Simulation summary

RhPt6Ge (Fmmm) | r2SCAN | interband contribution to ε2 at 3 eV: 13 | interband contribution to ε2 at 5 eV: 6.8
PdAgZn3 (#11) | r2SCAN | interband contribution to ε2 at 3 eV: 6.7 | interband contribution to ε2 at 5 eV: 4.9
CaLaNi2Ge4 (#38) | r2SCAN | interband contribution to ε2 at 0.5 eV: 49 | interband contribution to ε2 at 0.75 eV: 35 | interband contribution to ε2 at 1 eV: 24 | interband contribution to ε2 at 1.25 eV: 17 | interband contribution to ε2 at 1.5 eV: 14 | interband contribution to ε2 at 2 eV: 13
ZrMoSi (#62) | r2SCAN | interband contribution to ε2 at 3 eV: 20 | interband contribution to ε2 at 5 eV: 9.7